DFT results

| formula | case | method | kinetic energy of the SiCl along the normal (at 9.75 fs) [eV] | kinetic energy of the SiCl along the normal (at 20.26 fs) [eV] | kinetic energy of the SiCl along the normal (at 33.87 fs) [eV] | kinetic energy of the SiCl along the normal (at 49.2 fs) [eV] | kinetic energy of the SiCl along the normal (at 66.8 fs) [eV] | kinetic energy of the SiCl along the normal (at 91 fs) [eV] |
|---|---|---|---|---|---|---|---|---|
| initially clean asymmetric-dimer Si(100)-p(2×2) with HCl added to a coverage of 1.7 × 10¹⁴ cm⁻² | recoil ejection of SiCl from the surface, single trajectory, recoil energy 9.443 eV, whole SiCl group kicked along the outward surface normal, 3 Si–Si bonds to the surface, group's Si atom 1.94 Å below the topmost atom, 1.18 nm² cell, 0 K | r2SCAN molecular dynamics | 8.48 | 6.39 | 4.04 | 2.78 | 1.88 | 1.04 |